Simulation summary

When a regular Al-O bond near the interface of Al₂O₃ on As-terminated In₀.₅Ga₀.₅As(001) (1.0 Å into the amorphous Al2O3 from interface 1, the upper As-terminated (001) face of In0.5Ga0.5As against Al2O3, total charge 0, reaction: Al-O + HCl → Al-Cl + H-O) is calculated with HSE06 (remark: one path at one site in one model; the bonds that change differ from those named; an end point may not be fully relaxed; not checked against measurements), the energy of the final state relative to the neutral site alone and HCl in the gas is 0.25 eV.